First-principles data

a shorted capacitor of polar (Pca21) Hf0.5Zr0.5O2 (001) between W(110) electrodes, 8 cation planes thick, ordered alloy, bcc W strained to fit the film, abrupt single-domain model, polarization counted from cubic fluorite, with Y in place of all the outermost cations and 1/2 O removed for each outermost cation at its top interface, polarized toward the top interface | r²SCAN+rVV10 (remark: not checked against measurements) | mid-film out-of-plane polarization as a fraction of the bulk value 91 %
a shorted capacitor of wurtzite Al0.67Sc0.33N (0001) between Ir(111) electrodes, 8 cation planes thick, ordered alloy with zigzag chains of the rarer cation, fcc Ir strained to fit the film, abrupt single-domain model | r²SCAN+rVV10 (remark: not checked against measurements) | mid-film out-of-plane polarization as a fraction of the bulk value 102 %
ferroelectric o-phase (Pca21) ZrO$_{2}$ (001) layer between two grounded C-terminated TaC (111) contacts, 8 cation layers thick, TaC (NaCl structure) strained to the film's in-plane lattice, single-domain state, abrupt interfaces, polarization zero at cubic fluorite | r²SCAN+rVV10 (remark: not checked against measurements; an electrode reconstructed) | mid-film out-of-plane polarization as a fraction of the bulk value 111 %
Rh(111)/Pca2_1-Hf$_{0.5}$Zr$_{0.5}$O$_{2}$(111)/Rh(111) junction in short circuit, 8 cation planes in the ordered alloy film, lattice mismatch taken up by straining the fcc rhodium, sharp-interface monodomain model, polarization relative to the cubic fluorite parent | r²SCAN+rVV10 (remark: not checked against measurements) | mid-film out-of-plane polarization as a fraction of the bulk value 104 %
short-circuited NbN(111)/Ga$_{0.67}$Sc$_{0.33}$N(0001)/NbN(111) capacitor with a wurtzite film and Nb-terminated electrodes, 8-cation-plane alloy slab with ordered zigzag chains of the minor cation, NbN in the NaCl structure epitaxially strained to the slab, atomically abrupt contacts, no domain walls | r²SCAN+rVV10 (remark: not checked against measurements; the electrode is strained by up to 6.2%) | mid-film out-of-plane polarization as a fraction of the bulk value 100 %
short-circuited ZrN(111)/GaN(0001)/ZrN(111) capacitor with a wurtzite film and N-terminated electrodes, thickness 8 cation planes, B1-ZrN strained in plane to the ferroelectric, atomically sharp interfaces, monodomain | r²SCAN+rVV10 (remark: not checked against measurements; carriers spilled into the film in r2SCAN+rVV10, so barriers and fields reflect a pinned band edge, not the interface) | mid-film out-of-plane polarization as a fraction of the bulk value 102 %
short-circuited TaN(111)/Al$_{0.67}$Sc$_{0.33}$N(0001)/TaN(111) capacitor with a wurtzite film and N-terminated electrodes, 8-cation-plane alloy slab with ordered zigzag chains of the minor cation, TaN in the NaCl structure epitaxially strained to the slab, atomically abrupt contacts, no domain walls | r²SCAN+rVV10 (remark: not checked against measurements; the electrode is strained by up to 5.4%; an electrode reconstructed) | mid-film out-of-plane polarization as a fraction of the bulk value 101 %
V/o-Hf$_{0.5}$Zr$_{0.5}$O$_{2}$/V stack in short circuit ((001)-oriented Pca2_1 film, (110)-oriented metal), single-domain ordered-alloy slab with 8 cation planes, bcc vanadium strained to fit it, atomically abrupt interfaces, polarization measured from the cubic fluorite structure | r²SCAN+rVV10 (remark: not checked against measurements) | mid-film out-of-plane polarization as a fraction of the bulk value 92 %
short-circuited TiN(111)/Al$_{0.67}$Sc$_{0.33}$N(0001)/TiN(111) capacitor with a wurtzite film and Ti-terminated electrodes, 8 cation planes thick, ordered alloy with zigzag chains of the rarer cation, at -2% biaxial strain, rock-salt TiN strained to fit the film, abrupt single-domain model | r²SCAN+rVV10 (remark: not checked against measurements; the electrode is strained by up to 7.5%) | mid-film out-of-plane polarization as a fraction of the bulk value 104 %
a shorted capacitor of tetragonal (P4mm) BaTiO3 (001) between V(001) electrodes, 16 cation planes thick, ending in TiO2 below and BaO above, bcc V strained to fit the film, abrupt single-domain model, polarized away from the top interface | r²SCAN+rVV10 (remark: not checked against measurements; the electrode is strained by up to 5.9%; carriers spilled into the film in r2SCAN+rVV10, so barriers and fields reflect a pinned band edge, not the interface) | mid-film out-of-plane polarization as a fraction of the bulk value 106 %
tetragonal P4mm BaTiO$_{3}$(001) ferroelectric capacitor with Pt(001) electrodes under short-circuit boundary conditions, 17 cation planes thick, ending in BaO, at -3% biaxial strain, fcc Pt strained to fit the film, single domain | r²SCAN+rVV10 (remark: not checked against measurements; an interface reacted) | mid-film out-of-plane polarization as a fraction of the bulk value 104 %
a shorted capacitor of tetragonal (P4mm) PbTiO3 (001) between SrO-ended SrRuO3(001) electrodes, 17 cation planes thick, ending in TiO2, cubic perovskite SrRuO3 strained to fit the film, abrupt single-domain model, with Sn in place of all the outermost cations at its top interface, polarized away from the top interface | r²SCAN+rVV10 (remark: not checked against measurements; carriers spilled into the film in r2SCAN+rVV10, so barriers and fields reflect a pinned band edge, not the interface) | mid-film out-of-plane polarization as a fraction of the bulk value 62 %
ferroelectric o-phase (Pca21) ZrO$_{2}$ (001) layer between two grounded N-terminated MoN (0001) contacts, 8 cation monolayers, single-domain state, abrupt contacts to NiAs-type MoN strained onto the film, P defined relative to centrosymmetric cubic fluorite | r²SCAN+rVV10 (remark: not checked against measurements; the electrode is strained by up to 7.6%; an electrode reconstructed) | mid-film out-of-plane polarization as a fraction of the bulk value 137 %
a shorted capacitor of polar (Pca21) Hf0.5Zr0.5O2 (001) between Mo(110) electrodes, 8 cation planes thick, ordered alloy, bcc Mo strained to fit the film, abrupt single-domain model, polarization counted from cubic fluorite, with Y in place of all the outermost cations and 1/2 O removed for each outermost cation at its top interface, polarized away from the top interface | r²SCAN+rVV10 (remark: not checked against measurements) | mid-film out-of-plane polarization as a fraction of the bulk value 67 %
a shorted capacitor of polar (Pca21) Hf0.5Zr0.5O2 (111) between Pt(111) electrodes, 4 cation planes thick, ordered alloy, fcc Pt strained to fit the film, abrupt single-domain model, polarization counted from cubic fluorite | r²SCAN+rVV10 (remark: not checked against measurements; rough, as the film has no bulk-like middle; an electrode reconstructed) | mid-film out-of-plane polarization as a fraction of the bulk value 101 %
short-circuited metal-ferroelectric-metal capacitor with (001)-oriented Pca21 ZrO$_{2}$ and WSi$_{2}$(110) electrodes, 8 cation planes thick, tetragonal WSi2 strained to fit the film, abrupt single-domain model, polarization counted from cubic fluorite | r²SCAN+rVV10 (remark: not checked against measurements; the electrode is strained by up to 7.2%) | mid-film out-of-plane polarization as a fraction of the bulk value 120 %
Ag(111)/w-AlN(0001)/Ag(111) capacitor in short circuit, 8-cation-plane slab, fcc Ag epitaxially strained to the slab, atomically abrupt contacts, no domain walls | r²SCAN+rVV10 (remark: not checked against measurements; the electrode is strained by up to 5.3%; an electrode reconstructed) | mid-film out-of-plane polarization as a fraction of the bulk value 97 %
metal-ferroelectric-metal stack of (111)-oriented Pca2_1 HfO$_{2}$ and N-terminated VN(111) at zero bias, 6 cation layers thick, VN (NaCl structure) strained to the film's in-plane lattice, single-domain state, abrupt interfaces, polarization zero at cubic fluorite | r²SCAN+rVV10 (remark: not checked against measurements; the electrode is strained by up to 7.3%; an electrode reconstructed) | mid-film out-of-plane polarization as a fraction of the bulk value 107 %
short-circuited NiAl(001)/AlN(0001)/NiAl(001) capacitor with a wurtzite film and Al-terminated electrodes, t$_{FE}$ = 8 cation layers, NiAl (CsCl type) strained to match the FE, single domain, abrupt metal/FE interfaces | r²SCAN+rVV10 (remark: not checked against measurements; the electrode is strained by up to 6.0%) | mid-film out-of-plane polarization as a fraction of the bulk value 102 %
a shorted capacitor of wurtzite Al0.75Y0.25N (0001) between N-ended NbN(111) electrodes, 8 cation planes thick, ordered alloy with zigzag chains of the rarer cation, rock-salt NbN strained to fit the film, abrupt single-domain model | r²SCAN+rVV10 (remark: not checked against measurements; the electrode is strained by up to 7.4%; an electrode reconstructed) | mid-film out-of-plane polarization as a fraction of the bulk value 99 %
a shorted capacitor of wurtzite AlN (0001) between Rh(110) electrodes, 8 cation planes thick, fcc Rh strained to fit the film, abrupt single-domain model | r²SCAN+rVV10 (remark: not checked against measurements) | mid-film out-of-plane polarization as a fraction of the bulk value 98 %
a shorted capacitor of tetragonal (P4mm) KNbO3 (001) between SrO-ended SrNbO3(001) electrodes, 17 cation planes thick, ending in NbO2, cubic perovskite SrNbO3 strained to fit the film, abrupt single-domain model | r²SCAN+rVV10 (remark: not checked against measurements; carriers spilled into the film in r2SCAN+rVV10, so barriers and fields reflect a pinned band edge, not the interface) | mid-film out-of-plane polarization as a fraction of the bulk value 33 %
tetragonal P4mm BaTiO$_{3}$(001) slab between two TiC(001) contacts held at the same potential, 17 cation planes thick, ending in BaO, rock-salt TiC strained to fit the film, abrupt single-domain model | r²SCAN+rVV10 (remark: not checked against measurements; the electrode is strained by up to 8.2%; carriers spilled into the film in r2SCAN+rVV10, so barriers and fields reflect a pinned band edge, not the interface) | mid-film out-of-plane polarization as a fraction of the bulk value 105 %
ferroelectric o-phase (Pca21) ZrO$_{2}$ (001) layer between two grounded W-terminated WN (0001) contacts, 8 cation monolayers, single-domain state, abrupt contacts to NiAs-type WN strained onto the film, P defined relative to centrosymmetric cubic fluorite | r²SCAN+rVV10 (remark: not checked against measurements; the electrode is strained by up to 6.8%) | mid-film out-of-plane polarization as a fraction of the bulk value 101 %
a shorted capacitor of wurtzite AlN (0001) between RuO2-ended SrRuO3(001) electrodes, 8 cation planes thick, cubic perovskite SrRuO3 strained to fit the film, single domain | r²SCAN+rVV10 (remark: not checked against measurements; an electrode reconstructed; an interface reacted) | mid-film out-of-plane polarization as a fraction of the bulk value 98 %